{"formula": "Ru(0001)-(2×2) with 0.25 ML of O in hcp sites", "case": "surface Ru atom (bonded to 9 Ru, and to Si of the adsorbate; 1.2 Å below the adsorbate-free surface's top heavy atom) beside reacted SiMeCl3 (split into CH3ClSi (on O and Ru) and 2 × Cl (on Ru)), adsorbate coverage of 0.99 per nm²", "xc": "r2SCAN+rVV10", "remark": "other products may be lower", "shortest Ru–Ru bond [Å]": 2.54, "length of the longest ruthenium–ruthenium bond [Å]": 2.79, "r(Ru_surf–Si_ads) [Å]": 2.34}